First-principles data

Compound & Symmetry & Method & Remark & Electron effective mass [m_0] \\
\hline
MnGe2O5 & P-1 & PBEsol & not the ground state; doubtful: the gap is so narrow that the bands may be inverted & 0.34 \\